First-principles data

1. gas-phase reaction Hf(OiPr)4 + H2O → Hf(OH)(OiPr)3 + iPrOH: PBE0-D3(BJ) (remark: not checked against measurements; the saddle lies below the separated products; the reactants first form a complex; the barrier from the reactants' complex may be much higher) single-step enthalpy of the transition state relative to separated reactants at 298 K -16.7 kJ mol⁻¹, ΔS^‡ of the elementary step at 298 K and 1 bar, vs. separated reactants -194 J/(mol K)
2. the gas-phase reaction Ru(C2H5)Cp(CO)2 + C6H5OH → Ru(OC6H5)(C2H5)(CO)2 + CpH, second reactant: a molecular model of a phenolic hydroxyl; surface modeled: an oxidised carbon mask, or a resist: r2SCAN-D4//ωB97X-D3(BJ) (remark: not checked against measurements; the saddle lies below the separated products; part of the path wasn't followed, so the barrier may be higher) enthalpy barrier at 298 K with respect to the free reactants on the singlet potential energy surface 84.5 kJ mol⁻¹
3. gas-phase reaction Cd(OMe)2 → CdH(OMe) + HCHO: ωB97M-V//PBE0-D3(BJ) (remark: not checked against measurements) ΔH^‡(298 K), single step 144.3 kJ mol⁻¹, activation Gibbs energy ΔG‡ at 298 K and 1 bar for a single step 147 kJ mol⁻¹, activation Gibbs energy ΔG‡ at 500 K and 1 bar for a single step 148 kJ mol⁻¹, activation Gibbs energy ΔG‡ at 700 K and 1 bar for a single step 150 kJ mol⁻¹
4. gas-phase reaction HfCp2Cl2 + cyclo[OSiH2OSiH2OSiH2] → Hf(OSiH2OSiH2OSiH2Cl)Cp2Cl, second reactant: a molecular model of a siloxane ring of three Si; surface modeled: silica: r2SCAN-D4//ωB97X-D3(BJ) (remark: not checked against measurements) enthalpy barrier at 298 K with respect to the free reactants on the singlet potential energy surface 97.0 kJ mol⁻¹
5. gas-phase reaction AsEt3 + NH3 → AsEt2(NH2) + C2H6: r2SCAN-D4//PBE0-D3(BJ) (remark: not checked against measurements; the barrier from the reactants' complex may be much higher) single-step enthalpy of the transition state relative to separated reactants at 298 K 242.1 kJ mol⁻¹
6. gas-phase reaction Sn(OtBu)4 + H2O → Sn(OH)(OtBu)3 + tBuOH: PBE0-D3(BJ) (remark: not checked against measurements; the saddle lies below the separated products; the barrier from the reactants' complex may be much higher) single-step enthalpy of the transition state relative to separated reactants at 298 K 4.8 kJ mol⁻¹, ΔS^‡ of the elementary step at 298 K and 1 bar, vs. separated reactants -157 J/(mol K)
7. gas-phase reaction SiCl3OC(CH3)(CHC(CH3)(O)) → CH3CCC(CH3)O + SiCl3OH: rev-vdW-DF2//PBE0-D3(BJ) (remark: the same calculation in ωB97M-V missed its lab check on main-group barriers) ΔH‡_298 (single step) 286.2 kJ mol⁻¹
8. gas-phase reaction Ge(NiPr2)4 → Ge(NHiPr)(NiPr2)3 + propene: ωB97M(2)//PBE0-D3(BJ) (remark: not checked against measurements) ΔH^‡(298 K), single step 263.1 kJ mol⁻¹
9. gas-phase reaction CF3CHCHC(CF3)O → CF2CCHC(CF3)O + HF: RPBE//PBE0-D3(BJ) (remark: the same calculation in ωB97M-V missed its lab check on main-group barriers) ΔH‡_298 (single step) 270.4 kJ mol⁻¹
10. gas-phase reaction Ti(N(CH3)2)4 → TiH(N(CH3)2)3 + CH3NCH2: r2SCAN-D4//PBE0-D3(BJ) (remark: the same calculation in ωB97M-V missed its lab check on main-group barriers) ΔH‡_298 (single step) 198.1 kJ mol⁻¹
11. silylation channel of the gas-phase WCl5 + Si2H6 reaction leading to W(SiH3)Cl4 + SiH3Cl: r2SCAN-D4//ωB97X-D3(BJ) (remark: not checked against measurements; strong spin-orbit coupling is left out) ΔH‡ (298 K, doublet path, vs. separated reactants) 96.0 kJ mol⁻¹
12. gas-phase reaction Sb(OMe)3 → SbH(OMe)2 + HCHO: ωB97M(2)//PBE0-D3(BJ) (remark: not checked against measurements) ΔH^‡(298 K), single step 198.5 kJ mol⁻¹
13. the gas-phase ligand exchange InCp + Al(CH3)3 → In(CH3) + Al(CH3)2Cp: PW6B95-D3(BJ)//ωB97X-D3(BJ) (remark: not checked against measurements; the saddle lies below the separated products; a lower saddle may exist) enthalpy barrier at 298 K with respect to the free reactants on the singlet potential energy surface 82.9 kJ mol⁻¹
14. gas-phase addition of SiH4 to WOF4 to form WH(SiH3O)F4: ωB97M-V//ωB97X-D3(BJ) (remark: not checked against measurements) enthalpy barrier at 298 K with respect to the free reactants on the singlet potential energy surface 106.3 kJ mol⁻¹
15. the gas-phase reaction MoCl5 + NH3 → MoCl4(NH2) + HCl: PBE0-D3(BJ) (remark: not checked against measurements; the barrier from the reactants' complex may be much higher) single-step enthalpy of the transition state relative to separated reactants at 298 K 14.8 kJ mol⁻¹, ΔS^‡ of the elementary step at 298 K and 1 bar, vs. separated reactants -147 J/(mol K)
16. gas-phase reaction ZnH(OiPr) → ZnH(OH) + propene: ωB97M-V//PBE0-D3(BJ) (remark: not checked against measurements) ΔH^‡(298 K), single step 254.1 kJ mol⁻¹, activation Gibbs energy ΔG‡ at 298 K and 1 bar for a single step 251 kJ mol⁻¹, activation Gibbs energy ΔG‡ at 500 K and 1 bar for a single step 248 kJ mol⁻¹, activation Gibbs energy ΔG‡ at 700 K and 1 bar for a single step 245 kJ mol⁻¹
17. gas-phase reaction Sr(NMe2)2 → SrH(NMe2) + MeN=CH2: PBE0-D3(BJ) (remark: not checked against measurements; the saddle lies below the separated products) ΔH^‡(298 K), single step 101.2 kJ mol⁻¹, entropy of activation at 298 K and 1 bar (one step) 4 J/(mol K)
18. gas-phase reaction Zr(OiPr)4 → ZrH(OiPr)3 + Me2CO: ωB97M-V (remark: not checked against measurements; the saddle lies below the separated products) ΔH^‡(298 K), single step 178.8 kJ mol⁻¹, activation Gibbs energy ΔG‡ at 298 K and 1 bar for a single step 186 kJ mol⁻¹, activation Gibbs energy ΔG‡ at 500 K and 1 bar for a single step 190 kJ mol⁻¹, activation Gibbs energy ΔG‡ at 700 K and 1 bar for a single step 193 kJ mol⁻¹, entropy of activation at 298 K and 1 bar (one step) -25 J/(mol K)
19. the gas-phase reaction InH2(NH2) → InH + NH3: CCSD(T)//PBE0-D3(BJ) (remark: not checked against measurements) ΔH^‡(298 K), single step 204.3 kJ mol⁻¹
20. vapor-phase abstraction reaction of ReCl5 with hydrogen atoms producing ReCl4 and HCl: CCSD(T)//ωB97X-D3(BJ) (remark: the same calculation in ωB97M-V missed its lab check on activation energies; strong spin-orbit coupling is left out; its basis overbinds saddles with such heavy atoms, so the barrier is probably too low) ΔH_act at 298 K (quartet PES, separated reactants as zero) 39.8 kJ mol⁻¹
21. gas-phase reaction Ga(NEt2)3 + NH3 → Ga(NH2)(NEt2)2 + HNEt2: r2SCAN-D4//PBE0-D3(BJ) (remark: not checked against measurements; the saddle lies below the separated products; the reactants first form a complex; the barrier from the reactants' complex may be much higher) single-step enthalpy of the transition state relative to separated reactants at 298 K -16.8 kJ mol⁻¹
22. gas-phase reaction Al(N(CH3)2)2(iPr-amd) → Al(CH3CH(CH3)NC(CH2)NCH(CH3)CH3)(N(CH3)2) + HN(CH3)2, iPr-amd: N,N'-diisopropylacetamidinate: rev-vdW-DF2//PBE0-D3(BJ) (remark: the same calculation in ωB97M-V missed its lab check on main-group barriers; the saddle lies below the separated products) ΔH‡_298 (single step) 150.3 kJ mol⁻¹
23. gas-phase reaction RuHF2 → RuF + HF: ωB97M-V//PBE0-D3(BJ) (remark: not checked against measurements; the saddle lies below the separated products) ΔH^‡(298 K), single step 142.6 kJ mol⁻¹, activation Gibbs energy ΔG‡ at 298 K and 1 bar for a single step 141 kJ mol⁻¹, activation Gibbs energy ΔG‡ at 500 K and 1 bar for a single step 140 kJ mol⁻¹, activation Gibbs energy ΔG‡ at 700 K and 1 bar for a single step 140 kJ mol⁻¹
24. the gas-phase reaction GeH4 + H2S → GeH3(SH) + H2: PBE0-D3(BJ) (remark: not checked against measurements; the barrier from the reactants' complex may be much higher) single-step enthalpy of the transition state relative to separated reactants at 298 K 202.2 kJ mol⁻¹, ΔS^‡ of the elementary step at 298 K and 1 bar, vs. separated reactants -116 J/(mol K)
25. gas-phase reaction Si(NHEt)(OMe)3 → SiH(OMe)3 + HN=CHMe: ωB97M-V//PBE0-D3(BJ) (remark: not checked against measurements) ΔH^‡(298 K), single step 314.4 kJ mol⁻¹, activation Gibbs energy ΔG‡ at 298 K and 1 bar for a single step 319 kJ mol⁻¹, activation Gibbs energy ΔG‡ at 500 K and 1 bar for a single step 321 kJ mol⁻¹, activation Gibbs energy ΔG‡ at 700 K and 1 bar for a single step 322 kJ mol⁻¹
26. the gas-phase reaction Hf(CH3O)3Cp + SiH(NH2)3 → HfH(CH3O)3 + Si(NH2)3(cyclo[CHCHCHCHCH]), second reactant: a molecular model of a hydride on nitride; surface modeled: silicon nitride: PBE0-D3(BJ)//ωB97X-D3(BJ) (remark: not checked against measurements; the saddle lies below the separated products; another of the model's groups binds in the highest saddle, which may lie too low) enthalpy barrier at 298 K with respect to the free reactants on the singlet potential energy surface 87.9 kJ mol⁻¹
27. gas-phase reaction of RhCl(CO) with CH4 giving the oxidative-addition product RhH(CH3)Cl(CO): CCSD(T)//ωB97X-D3(BJ) (remark: the same calculation in ωB97M-V missed its lab check on activation energies; its basis overbinds saddles with such heavy atoms, so the barrier is probably too low) activation enthalpy ΔH‡ at 298 K for the triplet pathway from isolated reactants 106.9 kJ mol⁻¹
28. gas-phase reaction Ru(C2H5)Cp(CO)2 + SiH(OSiH3)3 → Ru(Si(OSiH3)3)Cp(CO)2 + C2H6, second reactant: a molecular model of a hydride; surface modeled: silica: ωB97M-V//ωB97X-D3(BJ) (remark: not checked against measurements; part of the path wasn't followed, so the barrier may be higher; a far lower saddle may exist) enthalpy barrier at 298 K with respect to the free reactants on the singlet potential energy surface 114.2 kJ mol⁻¹
29. the gas-phase reaction ScEt3 + H2O → ScEt2(OH) + C2H6: PBE0-D3(BJ) (remark: not checked against measurements; the reactants first form a complex; the barrier from the reactants' complex may be much higher) single-step enthalpy of the transition state relative to separated reactants at 298 K -81.2 kJ mol⁻¹, ΔS^‡ of the elementary step at 298 K and 1 bar, vs. separated reactants -147 J/(mol K)
30. the gas-phase reaction Al(CH3CH(CH2)CH3)2(iPr-amd) → AlH(CH3CH(CH2)CH3)(iPr-amd) + CH3C(CH2)CH3, iPr-amd: N,N'-diisopropylacetamidinate: r2SCAN-D4//PBE0-D3(BJ) (remark: the same calculation in ωB97M-V missed its lab check on main-group barriers) ΔH‡_298 (single step) 170.3 kJ mol⁻¹
31. gas-phase reaction MoOCl4 + Si(OH)(OSiH3)3 → MoO(OH)Cl3 + SiCl(OSiH3)3, second reactant: a molecular model of a lone silanol; surface modeled: silica: ωB97M-V//ωB97X-D3(BJ) (remark: not checked against measurements) enthalpy barrier at 298 K with respect to the free reactants on the singlet potential energy surface 47.8 kJ mol⁻¹
32. the gas-phase silylation SiHCl3 + SiHCl3 → Si2Cl6 + H2: PW6B95-D3(BJ)//ωB97X-D3(BJ) (remark: not checked against measurements) enthalpy barrier at 298 K with respect to the free reactants on the singlet potential energy surface 280.9 kJ mol⁻¹